First-principles data

Q: What does HSE06 give for tetragonal Nb4MoGe3 (space group I4/mcm)?
A: The theoretical energy band gap is 0.0 eV.